DFT results

| Compound | Symmetry | Method | Remark | E_f [eV atom⁻¹] |
|---|---|---|---|---|
| SnGe2C | P-6m2, hexagonal | PET-OMAD-S (machine-learned potential) | - | 0.4 |
| In2Al3BN6 | Cm | LDA | doubtful: it includes the strain energy of another functional's geometry | -1.0 |
| ordered Ba0.5Sr0.5ZrO3 | R3m, rhombohedral | r2SCAN | - | -3.6 |
| Sn5ZrMn4O15 | Cmm2, orthorhombic | PBE+U | - | -1.9 |
| AlBNSb | P-6m2 | PBE+D3(BJ) | - | 0.3 |
| Zn6GaBi | R-3m | PBE | - | 0.1 |
| MgMn2SbBi | P3m1 | RPBE | doubtful: it includes the strain energy of another functional's geometry | 0.4 |
| HfSnS4 | Cmmm, orthorhombic | PET-OMat-S (machine-learned potential) | - | -0.8 |
| BaTiO2S | Pmm2, orthorhombic | MACE-MPA-0+D3(BJ) (machine-learned potential) | - | -2.7 |
| SrAl2ZrO6 | I-42m, tetragonal | r2SCAN | - | -3.3 |
| Zr2GeO6 | I4/mmm, tetragonal | r2SCAN | - | -2.8 |
| PbLa2SnO6 | R3 | LDA | - | -2.7 |